Ta2ZnPb (Pmmm) by PBE (remark: doubtful) -> average electron speed at the Fermi level 4.212 10⁵ m/s
HfMoN$_2$ (hafnium molybdenum nitride) (P$\bar{3}$m1), (10$\bar{1}$0) in-plane biaxial strain of -3% by PBEsol (remark: doubtful) -> average electron speed at the Fermi level 3.360 10⁵ m/s
Hf$_2$SiGe (Pmmm) by r2SCAN (remark: doubtful) -> average electron speed at the Fermi level 4.999 10⁵ m/s
InCuSnBi intermetallic (P3m1) by r2SCAN (remark: doubtful) -> average electron speed at the Fermi level 8.611 10⁵ m/s
elemental selenium (Pmc2$_1$), P = 1.5 GPa by PBE+D3(BJ) (remark: doubtful) -> average electron speed at the Fermi level 11.69 10⁵ m/s
BaHfO$_2$ (barium hafnium oxide) (R3m) by WC -> average electron speed at the Fermi level 1.977 10⁵ m/s
CuTlO$_2$ (copper thallium oxide) (P4/mmm), pressure: 12 GPa, input structure: P4/mmm by PW91 -> average electron speed at the Fermi level 5.578 10⁵ m/s
Cu3Au-type ZnPt$_3$ by r2SCAN (remark: doubtful) -> average electron speed at the Fermi level 4.219 10⁵ m/s
indium monobismuthide (R$\bar{3}$m) by LDA (remark: doubtful) -> average electron speed at the Fermi level 11.91 10⁵ m/s
WC-type vanadium mononitride by PBE -> average electron speed at the Fermi level 2.434 10⁵ m/s
AuAgCu$_2$ intermetallic (P4/mmm) by revPBE (remark: doubtful) -> average electron speed at the Fermi level 8.784 10⁵ m/s
SnSiGe$_2$ (Pmm2) by r2SCAN -> average electron speed at the Fermi level 10.90 10⁵ m/s